amorphous In-Ga-O with In:Ga = 1:1, O atom (bonded to 2 In and 2 Ga; 3.30 Å from the defect) at interstitial H (charge +1; as a hydroxyl; nearest metals Ga at 2.4 Å, In at 2.6 Å, Ga at 2.9 Å, In at 3.0 Å and In at 3.2 Å) by r2SCAN (remark: such values missed their lab check; a learned potential made the glass) → ¹⁷O NMR quadrupolar coupling parameter C_Q 2.81 MHz, η (EFG) 0.81